Calculated properties

r²SCAN run on O6Si2Sn (C2/c, No. 15) finished: net magnetic moment = 0.00 μB per atom
r²SCAN+U run on NiO7P2Sr (P2_1/c, No. 14) (remark: the magnetic order is undecided) finished: net magnetic moment = 0.00 μB per atom